Simulation summary

We ran transition-state theory on rev-vdW-DF2//r2SCAN+rVV10 on the reaction RuCp2 → C10H9Ru* + H* (by C-H scission, with further changes of bonds; RuCp2 = bis(cyclopentadienyl)ruthenium) on bare C54 TiSi2(001) surface (1.57 nm² cell, gas at 10 Pa) (remark: this method missed its lab check on sticking probabilities; a higher saddle may lie on the way; includes a rearrangement of the surface; other bonds change too; the adsorbed molecule has a nearly broken bond; the slab has a lower form) and found that its common logarithm of the net per-site reaction rate in s⁻¹ at 150 °C, competition from other reactions ignored is 4.2, its common logarithm of the net per-site reaction rate in s⁻¹ at 250 °C, competition from other reactions ignored is 4.2, its common logarithm of the net per-site reaction rate in s⁻¹ at 350 °C, competition from other reactions ignored is 4.1 and its common logarithm of the net per-site reaction rate in s⁻¹ at 450 °C, competition from other reactions ignored is 4.1.
When the reaction EtOH → OEt* + H* (by O-H scission; EtOH = ethanol) on amorphous Al2O3 surface with an OH density of 7.2 nm⁻² (1.11 nm² cell, gas at 10 Pa) is calculated with transition-state theory on rev-vdW-DF2//r2SCAN+rVV10 (remark: this method missed its lab check on sticking probabilities; one patch of a glass that a learned potential made; the product can fall back, so it assumes a further step that takes 1 s; the product is barely a minimum; the slab has a lower form; with estimated vibrations), the common logarithm of the net per-site reaction rate in s⁻¹ at 150 °C, competition from other reactions ignored is -7.4, the common logarithm of the net per-site reaction rate in s⁻¹ at 250 °C, competition from other reactions ignored is -8.5, the common logarithm of the net per-site reaction rate in s⁻¹ at 350 °C, competition from other reactions ignored is -9.3 and the common logarithm of the net per-site reaction rate in s⁻¹ at 450 °C, competition from other reactions ignored is -9.9.
We ran transition-state theory on optB88-vdW//r2SCAN+rVV10 on the reaction [C4H9S]* + Ru(dmbd)(CO)3 → [C4H9S]Ru(dmbd)(CO)2* + CO (Ru(dmbd)(CO)3 = tricarbonyl(2,3-dimethylbutadiene)ruthenium) at a full inhibitor layer of butanethiol (bound by BuSH → C4H9S* + ½ H2; 5.6 per nm²) on bare TiN(100) (1.78 nm² cell, gas at 10 Pa) (remark: not checked against measurements; from a constrained structure, not a true saddle; its electronic state is in doubt; the final products' energy is unknown; the reference layer relaxed to a lower form; with estimated vibrations) and found that its common logarithm of the net per-site reaction rate in s⁻¹ at 150 °C, competition from other reactions ignored is -58.8, its common logarithm of the net per-site reaction rate in s⁻¹ at 250 °C, competition from other reactions ignored is -48.2 and its common logarithm of the net per-site reaction rate in s⁻¹ at 350 °C, competition from other reactions ignored is -41.0.
When the reaction N-H* + Ti(NMe2)4 → N-Ti(NMe2)3* + HNMe2 (Ti(NMe2)4 = tetrakis(dimethylamido)titanium) at a full inhibitor layer of acetylacetone (enol) (bound by Hacac + NH2* → C5H7O2* + NH3; 3.4 per nm²) on NH2/NH-terminated amorphous Si3N4 (4.3 NH2/nm², 4.3 NH/nm²) (1.16 nm² cell, gas at 10 Pa) is calculated with transition-state theory on ωB97M-V//r2SCAN+rVV10 (remark: not checked against measurements; from a constrained structure, not a true saddle; its edge-sharing tetrahedra may be unusually reactive; one patch of a glass that a learned potential made; the final products' energy is unknown; the slab has a lower form; with estimated vibrations), the common logarithm of the net per-site reaction rate in s⁻¹ at 150 °C, competition from other reactions ignored is -78.8, the common logarithm of the net per-site reaction rate in s⁻¹ at 250 °C, competition from other reactions ignored is -64.5 and the common logarithm of the net per-site reaction rate in s⁻¹ at 350 °C, competition from other reactions ignored is -54.8.
When the reaction Hf(NMe2)4 → HfC8H24N4(H)* (in which the surface's O-H bond parts, with what it took from the surface in brackets; Hf(NMe2)4 = tetrakis(dimethylamido)hafnium) at a full inhibitor layer of (diethylamino)trimethylsilane (bound by SiMe3(NEt2) + H* → SiC3H9* + C4H11N; 2.5 per nm²), less one molecule per cell, on amorphous HfO2 surface with an OH density of 6.7 nm⁻² (1.19 nm² cell, gas at 10 Pa) is calculated with transition-state theory on ωB97M-V//r2SCAN+rVV10 (remark: not checked against measurements; a product has no bond to the surface, and might desorb; one patch of a glass that a learned potential made; the product can fall back, so it assumes a further step that takes 1 s; with estimated vibrations), the common logarithm of the net per-site reaction rate in s⁻¹ at 150 °C, competition from other reactions ignored is -11.8, the common logarithm of the net per-site reaction rate in s⁻¹ at 250 °C, competition from other reactions ignored is -13.5 and the common logarithm of the net per-site reaction rate in s⁻¹ at 350 °C, competition from other reactions ignored is -14.7.
When the reaction RuCp2 → C10H9Ru* + H* (by C-H scission; RuCp2 = bis(cyclopentadienyl)ruthenium) at a full inhibitor layer of acetylacetone (enol) (bound by Hacac → C5H7O2* + ½ H2; 2.5 per nm²) on bare Ru(0001) (1.57 nm² cell, gas at 10 Pa) is calculated with transition-state theory on r2SCAN+rVV10 (remark: not checked against measurements; assumes that the H is carried off; the inhibitors move aside, over an unknown barrier; with estimated vibrations), the common logarithm of the net per-site reaction rate in s⁻¹ at 150 °C, competition from other reactions ignored is -6.2, the common logarithm of the net per-site reaction rate in s⁻¹ at 250 °C, competition from other reactions ignored is -5.1 and the common logarithm of the net per-site reaction rate in s⁻¹ at 350 °C, competition from other reactions ignored is -4.3.
We ran transition-state theory on r2SCAN+rVV10 on the reaction O-H* + HfCp2Me2 → O-Hf(C5H5)Me2* + CpH (HfCp2Me2 = bis(cyclopentadienyl)dimethylhafnium) on amorphous Ta2O5 surface with an OH density of 4.7 nm⁻² (1.27 nm² cell, gas at 10 Pa) (remark: this method missed its lab check on sticking probabilities; one patch of a glass that a learned potential made; the slab has a lower form; with estimated vibrations) and found that its common logarithm of the net per-site reaction rate in s⁻¹ at 150 °C, competition from other reactions ignored is -3.9, its common logarithm of the net per-site reaction rate in s⁻¹ at 250 °C, competition from other reactions ignored is -3.2, its common logarithm of the net per-site reaction rate in s⁻¹ at 350 °C, competition from other reactions ignored is -3.0 and its common logarithm of the net per-site reaction rate in s⁻¹ at 450 °C, competition from other reactions ignored is -2.9.
We ran transition-state theory on optB88-vdW//r2SCAN+rVV10 on the reaction MoCl5 → MoCl4* + Cl* (with one of the surface's O pulled off it and onto the Mo) on amorphous TiO2 surface with an OH density of 4.1 nm⁻² (1.46 nm² cell, gas at 10 Pa) (remark: r2SCAN+rVV10 missed its lab check on sticking probabilities; a higher saddle may lie on the way; includes a surface proton's move; one patch of a glass that a learned potential made; other bonds change too; the product can fall back, so it assumes a further step that takes 1 s) and found that its common logarithm of the net per-site reaction rate in s⁻¹ at 150 °C, competition from other reactions ignored is 4.2, its common logarithm of the net per-site reaction rate in s⁻¹ at 250 °C, competition from other reactions ignored is 3.8, its common logarithm of the net per-site reaction rate in s⁻¹ at 350 °C, competition from other reactions ignored is 1.1 and its common logarithm of the net per-site reaction rate in s⁻¹ at 450 °C, competition from other reactions ignored is -1.0.